Simulation summary

Ga-Zn-O in the amorphous phase (Ga:Zn at. ratio 5:1), Ga atom (neighbours O at 1.88, 1.94, 1.97 and 1.98 Å; H at 1.68 Å; nearest metal Ga at 2.81 Å; 1.68 Å from the defect) at interstitial H (charge -1; as H on metal; nearest metals Ga at 1.7 Å, Ga at 2.0 Å, Ga at 2.5 Å, Zn at 2.9 Å and Ga at 3.1 Å) | r²SCAN ΔSCF (remark: not checked against measurements; a learned potential made the glass; usually not the lowest form at this charge; without the cell's charged background, about 0.2 eV higher per unit of positive charge) | EB(Ga 2p) − ⟨EB(Ga 2p, defect-free film)⟩: -0.30 eV
amorphous In-Zn oxide (In:Zn = 1:3), Zn atom (bonded to 3 O at 1.88 to 1.99 Å), defect-free, quenched sample 4 | r²SCAN with semicore states (remark: such values missed their lab check; a learned potential made the glass) | ⁶⁷Zn NMR quadrupolar coupling parameter C_Q: 50.0 MHz